DFT results

| crystal | space group | system | theory | remark | result |
|---|---|---|---|---|---|
| the reaction Al(MeCp)I* → AlI* + (MeCp)* on Al/Sc-terminated Al3Sc(111) | - | - | optB88-vdW//rev-vdW-DF2 | the same calculation in rev-vdW-DF2 missed its lab check; an adsorbate has partly split | forward barrier E_a,fwd, referenced to the adsorbed reactant 0.20 eV |
| Si–H oxidation reaction between Si(OH)3-H and H2O2 in water | - | 3 additional explicit water molecules, 1 M etchant, stepwise oxidation, alternative to the lowest pathway found | ωB97M-V/C-PCM//B3LYP-D4 | this method missed its lab check; probably too high, as this functional overestimates saddles with a long O-O bond | Gibbs free energy barrier at 25 °C (largest rise from the reactants or any preceding minimum) 130.1 kJ mol⁻¹ |
| gas-phase negative-ion formation process RuF + e⁻ → F + Ru⁻ | - | - | r2SCAN-D4//ωB97X-D3(BJ) | not checked against measurements; includes a large, rough spin-orbit shift; an atom's spin-orbit lowering may be too small | thermodynamic energy threshold E_thr at 0 K 3.54 eV |
| N_O defect in a-In-Ga-Zn-O with a cation ratio of In:Ga:Zn = 2:1:1 | - | O site with Ga–O = 1.87 Å and In–O = 2.10, 2.25 Å before defect formation | HSE | a learned potential made the glass; not checked against measurements, and a related check on crystals missed; the RPA puts such levels lower in energy; one site in one model | (+1/−1) charge transition level below the CBM 0.58 eV |
| Zr adatom on Al-terminated D023 Al3Zr(112) | - | bulk-truncated surface, most stable termination | GGA-PBEsol | the same calculation in r2SCAN missed its lab check on pure metals' adatoms; a lower path may exist; uses lower magnetic states in which it wasn't relaxed | migration energy perpendicular to [-110] 1.93 eV; activation energy for diffusion perpendicular to [-110] (formation + migration), stoichiometric crystal at 300 °C 3.73 eV |
| NiSi | Pnma | free-standing 0.42 nm diameter [100] nanowire, 6 atoms per repeat, as Ni3Si3, 300 K, current along the wire | RPBE on rescaled r2SCAN geometries | not checked against measurements; partly reconstructed from the ideal cut; gapped, so only thermal carriers conduct and the value is very unsure | ballistic Landauer conductance 0.0411 G₀; ballistic conductance per unit cross-sectional area 0.0221 ×10¹⁵ S/m²; ballistic conductance per unit area normalised by its bulk value 0.0347; electrical conductivity normalized to the bulk value for the same constant relaxation time 0.0092 |
| amorphous In-Ga-Zn oxide (In:Ga:Zn = 4:1:1) | - | O atom (bonded to 2 In, 1 Ga and 1 Zn; 2.87 Å from the defect) at an O vacancy (charge 0; the missing O was bonded to 1 In and 2 Ga; nearest metals Ga at 1.4 Å, In at 1.9 Å, Ga at 2.0 Å, In at 3.5 Å and In at 3.6 Å) | LAK on r2SCAN geometries | such values missed their lab check; a learned potential made the glass; the sign means little, as η is near 1 | ¹⁷O quadrupolar coupling constant C_Q 2.83 MHz |
| conversion of Ni(PF3)4(g) + Si2H6(g) into NiSi2(s) + 4 PF3(g) + 3 H2(g) | - | - | r2SCAN+rVV10//rev-vdW-DF2 | this method missed its lab check, putting depositions too far uphill | reaction energy from total electronic energies 1.09 eV; reaction free energy at 200 °C with each gas at 1 bar -2.41 eV; reaction free energy at 300 °C with each gas at 1 bar -3.06 eV; reaction free energy at 400 °C with each gas at 1 bar -3.71 eV |
| ruthenium monoaluminide (RuAl) | Pm-3m | isolated 1.94 nm thick (100) slab, 13 atomic layers, symmetric Al termination | PBEsol on rescaled r2SCAN geometries | this method missed its lab check on elements' work functions | work function Φ 3.24 eV |
| single Al atom adsorbed on a suspended h-BN monolayer | - | - | r2SCAN+rVV10+SOC | such values missed their lab check | (+1/0) charge transition level above the VBM 1.93 eV; (+1/0) transition level referenced to vacuum -4.11 eV; (0/−1) charge transition level above the VBM 4.85 eV; (0/-1) transition level referenced to vacuum -1.19 eV |
| OCH3 on hydroxylated α-cristobalite SiO2(101) with 4.9 Q3 silanols per nm² | - | 0.61 intact molecules per nm² | r2SCAN+rVV10 | - | O-H(surf)···O hydrogen bond length (shortest, H···O) 1.76 Å; largest change in C-H bond length on adsorption 0.007 Å; largest change in C-O bond length on adsorption -0.004 Å |
| β-Ga2O3 | C2/m | C on O's site next to C on O's site, in its lowest form at each charge | r²SCAN | not checked against measurements | relaxation volume (charge state +1, electron reservoir at the VBM) 6.7 Å^3; relaxation volume (charge state +1, electron reservoir at the CBM) 14.0 Å^3 |
| Si27C18O45H54 supercell representing low-k OSG (SiCOH) with 2 terminal methyls per 3 Si | - | reaction Si-CH3 + HBr → Si-Br + CH4 of one molecule with one Si-CH3 bond, scissile bond of 1.85 Å chosen to give a low-energy product, attacked Si center bearing 3 O and 1 C, departing C bearing 3 H and 1 Si, angled 111°, 111° and 111° from that bond | PBE0-D3(BJ) on r2SCAN+rVV10 geometries | the glass is a bond-switching model | calculated Γ-point band gap of the cell before the molecule is introduced 7.97 eV; calculated zone-centre energy gap of the cell before the neighbouring molecule reacts 7.53 eV; calculated Γ-point band gap of the cell at the transition state 4.81 eV; calculated product-state energy gap of the cell at the Gamma point 7.79 eV |
| 3C-carborundum | - | interstitial hydrogen | r²SCAN | - | QTAIM charge of the H atom with the defect in the +1 charge state 0.16 e; QTAIM charge of the H atom with the defect in the -1 charge state -0.73 e |
| wurtzite AlN with Zn on 25% of the cation sites and V on 12.5% of the cation sites | - | stress-free, one quasi-random Al30Zn12V6N48 cell, lowest unconstrained path found for polarization reversal in 48 formula units | HSE06 on r2SCAN+rVV10 geometries | - | calculated bandgap (at the transition state) 1.08 eV |
| F on O's site in amorphous In-Ga-Zn oxide (In:Ga:Zn = 3:2:1) | - | at an O site originally bonded to Zn at 2.01 Å, In at 2.04 Å, In at 2.10 Å | HISS | a learned potential made the glass; not checked against measurements; one site in one model | (+1/−1) charge transition level below the CBM -0.49 eV |
| tetragonal (P42/nmc) phase of Hf0.5Zr0.5O2 doped with Ca on 6.25% of cation sites, with 3.12% of the O sites vacant for charge compensation | - | coherent with the (001) plane of the polar phase at 0% biaxial strain, in its own most stable orientation, one SQS supercell (Hf15Zr15Ca2O62) | LDA | not checked against measurements; the tetragonal cell is distorted, and is tetragonal only on average | ε_∞ (mean) 5.20 |
| bare (111) facet of bixbyite-structured Sc2O3 | - | reaction Sc* + AlCl3(g) → [1 Al in Sc's place]* + ScCl3(g) at a top Sc atom (originally bonded to 5 O), 1.67 nm² surface cell | ωB97M-V//r2SCAN+rVV10 | not checked against measurements | reaction energy ΔE of the surface conversion 0.61 eV |
| [Ru(CH3N5)(OH)2(H2O)3]+ (solvent: water) | - | octahedral, doublet, ligand bound by 1 ring N, protonated at ring N; ligand, in any protonation state: 5-aminotetrazolate | B3LYP-D4/C-PCM with no outer waters | - | d(Ru–N_ring) 2.039 Å; shortest Ru–O(hydroxo) bond distance 1.942 Å; longest Ru–OH bond length 1.960 Å; shortest Ru–OH2 bond length 2.149 Å; longest Ru–O(aqua) distance 2.157 Å |
| amorphous HfO2 with 6.7×10¹⁴ F atoms/cm² | - | etch step *HfF4 + HCl(g) → *HfF4-Cl + H (on 1 O) (HCl splitting its H-Cl bond), initial Hf site coordination: 3 O at 1.96/2.03/2.03 Å + 4 F at 2.16/2.18/2.25/2.43 Å, A_cell = 1.19 nm² | r2SCAN+rVV10 | one patch of a glass that a learned potential made; one site of one small amorphous model; the saddle covers only a later part of the step; the saddle may be that of another motion; the surface is metastable, as it has a lower form | ZPE correction to the activation energy (from the start of the reaction path) -0.01 eV; ZPE correction to the transition-state energy (vs. separated reactants) 0.15 eV |
| the reaction NH3* → NH2* + H* on Mo(110) precovered with 7.1 NH per nm² | - | 1.12 nm² cell | optB88-vdW//rev-vdW-DF2 | the same calculation in rev-vdW-DF2 missed its lab check on clean surfaces' barriers; the layer rearranges into a lower form than its reference; the layer has a lower arrangement that the search missed; counts from the reactant's rearranged layer; the search may have missed a lower arrangement of the layer | forward barrier E_a,fwd, referenced to the adsorbed reactant 0.68 eV |
| gas-phase ion-pair formation e⁻ + tBuNH2 → NHtBu⁺ (rearranged) + H⁻ + e⁻ | - | parent molecule: tert-butylamine | B2GP-PLYP-D3(BJ)//ωB97X-D3(BJ) | not checked against measurements | thermodynamic energy threshold E_thr at 0 K 8.59 eV |
| SrTiO3–LaScO3 perovskite superlattice with (111) orientation | - | 1 and 1 cation planes in turn, stress-free, space group Pc, pseudocubic axes a ≤ b ≤ c | GGA-PBEsol | not checked against measurements; the cell is polar, so this may be a frozen ferroelectric's response; omits the quantum motion that keeps real SrTiO3 non-polar | formal-charge ionic polarization 2.9 μC/cm² |
| dimolybdenum nitride (Mo2N) | I41/amd | copper diffusing interstitially | RPBE on r2SCAN geometries | not checked against measurements; the host's order may not be its lowest; the perfect host can distort, which makes this less sure; the ideal crystal is unstable in this method; a lower, rearranged form of the interstitial may be missing | E_m (3D) 2.29 eV; dissolution energy of Cu at the rate-limiting saddle point (reference: bulk copper) 5.05 eV |
| scission of surface-bound CHCCHCC into surface-bound CHCC and CHC on the Al/Co termination of CoAl(110) | - | - | harmonic transition-state theory on rev-vdW-DF2 | this method missed its lab check on barriers | log10 of the forward rate coefficient in s⁻¹ at 200 °C -3.8; log10 of the forward rate coefficient in s⁻¹ at 300 °C -0.8; log10 of the forward rate coefficient in s⁻¹ at 400 °C 1.3; log₁₀(k_−1/s⁻¹), reverse step, per site with θ = 1 for each reacting adsorbate, T = 300 °C 5.9 |
| pristine ruthenium (0001) substrate | - | C atom (bonded to H, C and S, and to Ru of the surface; one of 2 alike) of intact adsorbed thiophene, areal coverage of 0.99 per square nanometer | r2SCAN on r2SCAN+rVV10 geometries | at best metastable, as a reacted form is lower | Q_Bader of C (ground state) -0.27 e; Bader charge on core-ionised C, counting the hole's positive charge -1.15 e; increase in the adsorbate's Bader electron population with the core hole (an overestimate of the charge transfer) 0.87 |
| vacuum-separated Hf0.5Zr0.5O2 (111) slab containing 5 cation layers and constructed from the monoclinic structure (space group P21/c) | - | Hf planes alternating with Zr planes, each surface with 1 excess O bound as peroxo species per 49 Å² cell | one-shot HSE06 on r2SCAN+rVV10 orbitals and geometries | not checked against measurements | γ_surf (mean of both faces, relative to the crystal and free O2 at 0 K) 1.45 J m-2; E_form from bulk monoclinic P21/c and free molecular O2 at 0 K 442.6 meV per cation; energy to add oxygen from O2 to the adsorbate-free film as peroxide, per added atom (negative if downhill) 0.470 eV; ionisation potential shift relative to the clean slab (measured from the bulk valence band maximum, averaged over the two faces) 0.24 eV |
| β-trisilicon tetranitride | P63/m | nitrogen self-interstitial, global-minimum configuration found for each charge state | HSE | not checked against measurements | relaxation volume (charge state +1, electron reservoir at the VBM) 11.9 Å^3; relaxation volume (charge state +1, electron reservoir at the CBM) 14.1 Å^3; formation energy shift per percent of tensile biaxial (001) strain, q = +1, at E_F = E_V -425 meV/%; minimum ∂E_form/∂ε over orientations, uniaxial tension along [100] with lateral relaxation, charge state +1, Fermi level at E_v -166 meV/%; upper limit over orientations of the formation energy vs. tensile strain slope, uniaxial stress along [100], charge +1, Fermi energy at the valence band edge -50 meV/% |
| BPSG with an atomic ratio B:P:Si = 3:2:14 (modeled as Si28B6P4O75) | - | one triplet O2 molecule | transition-state theory on r2SCAN+rVV10 | not checked against measurements; the glass is a bond-switching model; the search can miss sites where the gas takes an electron or reacts; uncertain by an order of magnitude or more; a real film may be far more permeable | decadic logarithm of the gas permeability coefficient in mol/(m s Pa), low-concentration limit, 25 °C, median of 5 model cells -23.6; decadic logarithm of the gas permeability coefficient in mol/(m s Pa), low-concentration limit, 200 °C, median of 5 model cells -20.4; decadic logarithm of the gas permeability coefficient in mol/(m s Pa), low-concentration limit, 400 °C, median of 5 model cells -18.7; decadic logarithm of the gas permeability coefficient in mol/(m s Pa), low-concentration limit, 900 °C, median of 5 model cells -16.9 |
| shorted capacitor of wurtzite Al0.67Sc0.33N (0001) on Ti-ended TiN(111) and under Ru(0001) | - | 8 cation planes thick, ordered alloy with zigzag chains of the rarer cation, rock-salt TiN and hcp Ru strained to fit the film, abrupt single-domain model | TASK on r2SCAN+rVV10 geometries | not checked against measurements; the bottom electrode is strained by up to 5.6% | up-minus-down polarization difference in n-type SBH, averaged over both electrodes -0.58 eV |
| electron-impact fragmentation of Si3Cl8 gas into a rearranged SiCl3SiCl2SiCl2⁺ cation and the atomic anion Cl⁻ | - | parent molecule: octachlorotrisilane | PBE0-D3(BJ)//ωB97X-D3(BJ) | not checked against measurements | thermodynamic energy threshold E_thr at 0 K 7.91 eV |
| gaseous MoCl3I⁻ | - | quartet, anion of: trichloroiodomolybdenum | PBE0-D3(BJ)//ωB97X-D3(BJ) | the doublet is spin-contaminated, so the true gap may differ much | electronic energy difference E(doublet) − E(quartet) 0.48 eV |